- 6-atom Co cluster on the Cu(111) surface, best structure from the search, no reaction with the substrate: r2SCAN+rVV10 (remark: this method missed its lab check) binding energy per atom against isolated adatoms (positive if bound) 0.61 eV, energy to detach one atom as an isolated adatom 0.89 eV, binding energy per atom against free atoms (positive if bound) 3.75 eV, energy to split into adsorbed clusters of 4 and 2 atoms 1.40 eV, energy to split into adsorbed clusters of 3 and 3 atoms 1.45 eV
- clean monoclinic ZrO₂(1̄11) surface, O atom (bonded to C, and to Zr of the surface) of intact adsorbed HCOOH, areal coverage of 0.75 per square nanometer: PBEsol ΔSCF on r2SCAN+rVV10 geometries (remark: its lab check passed, but had no case like this; at best metastable, as a reacted form is lower) core-level O 1s binding energy (from the vacuum level of the adsorbate-free surface, calibrated to one measured line) 536.52 eV, core-level O 1s binding-energy shift (relative to the substrate's own line) 1.18 eV